Simulation summary

Crystal, System, Functional, eQV_zz/h (⁶⁷Zn) [MHz], Voronoi spin population of the atom [electrons]
wurtzite ZnO, "zinc vacancy next to magnesium on the zinc site, charge 0, spin 1, about C1 symmetry, nucleus: Zn with 4 O at 1.93 to 2.01 Å, 2.01 Å from the atom with the most spin", r2SCAN on HSE06 geometries, 10.4, 0.015